In on As's site near the interface of Al2O3 on In-terminated InAs(001), 5.1 Å into the InAs from interface 1, the upper cation-terminated (001) face of InAs against Al2O3, at a site bonded to 4 In by TASK (remark: one site in one model; one charge is only metastable; the same calculation in HSE06 missed its lab check) -> (-1/-2) charge transition level above the VBM of InAs 0.87 eV